Calculated properties

| compound | case | functional | remark | enthalpy of mixing from the two-dimensional end members B2CSe and B2CS of the same structure type [meV/atom] |
|---|---|---|---|---|
| B6C3Se2S | sheet | r2SCAN+rVV10 | doubtful: it includes the strain energy of another functional's geometry | -10.52 |